First-principles data

B2GP-PLYP-D3(BJ)//ωB97X-D3(BJ) predicts that the gas-phase dissociative ionization e⁻ + (CH2SiCl2)2 → C2H3Cl4Si2⁺ (SMILES Cl[Si]1(Cl)[CH][Si](Cl)(Cl)C1) (rearranged) + H + 2 e⁻ (parent molecule: 1,1,3,3-tetrachloro-1,3-disilacyclobutane) (remark: not checked against measurements) has a thermochemical threshold energy at 0 K of 12.61 eV.
rev-vdW-DF2//r2SCAN+rVV10 gives the reaction SiH2Cl* + H* → SiH2* + HCl(g) (elimination from an adsorbed fragment; the group's Cl leaves with the other site's H, and its Si atom bonds to that site) at an atom of a step's edge and the lower terrace's nearest (Si-SiH2Cl and C-H) on 4H-SiC(000-1) with bilayer-height steps and H termination away from the reaction site (2.62 nm² surface cell) (remark: not checked against measurements) a reaction energy (to the separated products) of 1.66 eV, a reaction energy (to the adsorbed products, before desorption) of 1.38 eV and a desorption energy of the gaseous product of 0.28 eV.
rev-vdW-DF2 predicts that the splitting of surface-bound MoON into surface-bound MoN and one oxygen adatom on the (001) face of beta-Mo2N terminated by molybdenum and nitrogen (remark: this method puts whole depositions too far uphill) has a reaction energy (each species adsorbed separately) of 0.82 eV.
rev-vdW-DF2 predicts that O–Si bond scission of SiO* to O* + Si* over the Al/Sc termination of Al3Sc(111) has a O-Si distance in the transition state (breaking bond) of 2.41 Å, a magnitude of the transition state's imaginary frequency (rigid slab) of 77 cm-1, a net Bader charge on the adsorbate in the transition state of -2.34 e and a zero-point correction to the forward barrier of 0.00 eV.
r2SCAN+rVV10 gives a top Al atom (originally bonded to 3 O) carrying 3 OCH3 (the surface has 3 H on its O atoms) on bare α-Al2O3(0001) (1.37 nm² cell) a Bader charge of the Al atom of 2.59 e, a total Bader charge of the ligands of -2.60 e, an outward displacement of the Al atom of 1.20 Å, a length of the Al atom's shortest bond to the surface of 1.98 Å and a number of the Al atom's remaining bonds to the surface of 3.
B2GP-PLYP-D3(BJ)//ωB97X-D3(BJ) predicts that the gas-phase dissociative ionization e⁻ + TiF4(NHMe2) → TiF3(NHMe2) + F⁺ + 2 e⁻ (remark: not checked against measurements) has a thermochemical threshold energy at 0 K of 22.79 eV.
harmonic transition-state theory on RPBE//rev-vdW-DF2 predicts that the reaction Ir(EtCp)(chd)* → Ir(cyclo[C(CHCH3)CHCHCHCH])(chd)* + H* on Ir(111) precovered with 1.2 (EtCp) per nm² (1.61 nm² cell, chd: 1,3-cyclohexadiene) (remark: any barrier to entering the layer is left out; may be too fast, as any rise to the separated fragments isn't counted) has a log10 of the reaction probability per collision from the gas (300 °C, if the layer doesn't block it) of -20.7.
DFT-r2SCAN predicts that an In atom (bonded to 4 O; to 5 O without the defect; 2.54 Å from the defect) at interstitial H (charge -1; as H on metal; nearest metals Ga at 1.6 Å, Ga at 2.3 Å, In at 2.5 Å, Ga at 3.0 Å and Ga at 3.2 Å) in amorphous InGaZnO4 quenched at 270 K/ps (remark: not checked against measurements; a learned potential made the glass; usually not the lowest form at this charge; without the cell's charged background, about 0.2 eV higher per unit of positive charge; with the core hole its sign may differ) has an initial-state In 1s binding-energy shift (relative to its element's mean in the defect-free film) of 0.22 eV and an initial-state In 1s binding-energy shift (relative to the same atom without the defect) of 0.48 eV.
harmonic transition-state theory on rev-vdW-DF2 gives the surface reaction CH3NHCH* → CH3NHC* + H* on the Si-terminated MnP-type RhSi(011) surface (axes b < a < c) (remark: this method missed its lab check on barriers) a log10 of the forward rate constant in s⁻¹ (200 °C) of -0.4, a log10 of the forward rate constant in s⁻¹ (300 °C) of 1.9, a log10 of the forward rate constant in s⁻¹ (400 °C) of 3.6 and a log10 of the backward rate constant in s⁻¹ (300 °C, per site at unit coverages) of 6.0.
ωB97X-D3(BJ) predicts that the bimolecular gas-phase exchange NbF5 + AlCl3 → NbClF4 + AlCl2F has a Nb-F distance (reacting bond in the first reactant) of 1.87 Å, a Nb-F Mayer bond order (reacting bond in the first reactant) of 0.93, a Hirshfeld charge on the Nb in the first reactant of 1.16 e, a Al-Cl distance (reacting bond in the second reactant) of 2.07 Å, a Al-Cl Mayer bond order (reacting bond in the second reactant) of 1.27 and a Hirshfeld charge on the Al in the second reactant of 0.54 e.
r2SCAN+rVV10 predicts that the ligand transfer F* + Sn(acac)2 → acac* + SnF(acac), which hands acac to a top Zr atom (originally bonded to 6 F) on (100)-oriented β-ZrF4 surface (1.54 nm² surface cell) (remark: this method missed its lab check on barriers; a lower path may exist) has an activation barrier (from the adsorbed state) of 0.02 eV, a transition-state energy (relative to the separated reactants) of -1.75 eV, a reverse barrier (from the adsorbed products) of 1.13 eV and an overall barrier (largest rise from any state to a later one, desorption included) of 1.66 eV.
transition-state theory on r2SCAN+rVV10 predicts that tetraisopropoxohafnium adsorbed on methylated amorphous SiO2 (a model of SiOCH), with 2.8 Si-CH3 and 1.4 OH per nm² (1.45 nm² cell, gas at 10 Pa) (remark: not checked against measurements; one patch of a glass that a learned potential made; the slab may have a lower form) has a log10 of the equilibrium fractional coverage by the intact molecule, ignoring reactions (250 °C) of -5.5.
DFT (LDA) gives wurtzite Ga0.75Sc0.25N:O with 12.5% anion-site substitution and 4.17% of cation sites vacant for charge compensation (0 GPa, Ga34Sc12N42O6 quasirandom supercell, single configuration, one polar domain) (remark: not checked against measurements) a piezoelectric constant e33 of 1.56 C/m², a piezoelectric constant e31 of -0.43 C/m², a piezoelectric constant e15 of -0.26 C/m² and a piezoelectric constant e31,f of a clamped film of -1.14 C/m².
optB88-vdW//rev-vdW-DF2 predicts that the dissociation of adsorbed CF3C(O)2CHC(O)CF2O into adsorbed CF3C(O)2CHC(O)CFO and F on Cu(111) (remark: the same calculation in rev-vdW-DF2 missed its lab check; the saddle is mainly another motion than the bond's breaking) has an activation barrier from the adsorbed reactant of 0.22 eV.
DD-r2SCAN gives the Ge(N) defect in wurtzite aluminum nitride in P63mc (total magnetic moment 3 μB for q = +2 and 2 μB for q = +1) a mass-weighted displacement ΔQ between the charge states (+2/+1) of 1.77 amu^½ Å and a largest displacement of an atom between the charge states (+2/+1) of 0.15 Å.
DFT-r2SCAN gives an O atom (bonded to 1 In and 2 Zn; 3.67 Å from the defect) at an O vacancy holding one H (charge +1; as H on metal; the missing O was bonded to 1 Ga and 2 Zn; nearest metals Ga at 1.8 Å, Zn at 2.0 Å, Zn at 2.5 Å, Zn at 3.5 Å and Zn at 3.7 Å) in amorphous oxide with a metal composition of In:Ga:Zn = 1:1:2 (remark: not checked against measurements; a learned potential made the glass; without the cell's charged background, about 0.2 eV higher per unit of positive charge; with the core hole its sign may differ) an initial-state O 1s binding-energy shift (relative to its element's mean in the defect-free film) of -0.46 eV and an initial-state O 1s binding-energy shift (relative to the same atom without the defect) of 0.01 eV.